Simulation summary

1. L21-Ni$_2$TiAl: revPBE+D3 atomic volume 12.1 Å³/atom